crystal & system & method & remark & result \\
\hline
SiO$_{2}$(101) (α-cristobalite, single SiOH: 4.9 nm⁻²) & C atom (in C12H15HfO; bonded to H, 2 C and Hf; one of 8 alike) of the adsorbed product of the step O-Hf(MeCp)2(OMe)* + H2O → O-Hf(MeCp)2(OH)* + MeOH (earlier: Hf(MeCp)2Me(OMe) binds at O-H and loses Me as CH4), adsorbed at a surface density of 0.61 × 10¹⁴ per cm² & HSE06 ΔSCF on r2SCAN+rVV10 geometries & its lab check passed, but had no case like this; the product may have lower forms & BE(C 1s) relative to E$_{vac}$ of the surface prior to adsorption (single-line experimental calibration) 290.31 eV \\
cubic tantalum(IV) carbide & point defect Ge$_{\mathrm{Ta}}$ & r²SCAN & not checked against measurements & Ω$_{rel}$ 0.3 Å3; slope of the defect formation energy versus biaxial strain in the (001) plane (tensile positive) -11 meV/%; strain coefficient of the formation energy for uniaxial stress along [100], tension positive -5 meV/% \\
gas-phase reaction Fe(C6H6)(chd) → Fe(chd) + C6H6 & chd: 1,3-cyclohexadiene & a collision-limit estimate on ωB97M-V//PBE0-D3(BJ) & not checked against measurements; unsure, as CCSD(T) disagrees & upper-bound log10 k(p→∞) at 200 °C, with k in s⁻¹ -2.5; upper-bound log10 k(p→∞) at 300 °C, with k in s⁻¹ 1.5; upper-bound log10 k(p→∞) at 400 °C, with k in s⁻¹ 4.3 \\
ligand exchange between [Hf(O$_{2}$)(OH)$_{4}$(H$_{2}$O)]²⁻ and H$_{2}$O$_{2}$ in water (yielding [Hf(HO$_{2}$)(O$_{2}$)(OH)$_{3}$(H$_{2}$O)]²⁻ + H$_{2}$O) & ligand, in any protonation state: peroxide & ωB97M-V/SMD//B3LYP-D4 with 12 explicit outer waters & not checked against measurements, and ωB97M-V/SMD's mean absolute error on binding constants is 1.8 log units & log10 equilibrium constant (25 °C) 2.3; standard reaction free energy ΔG° at 25 °C -13.2 kJ mol⁻¹ \\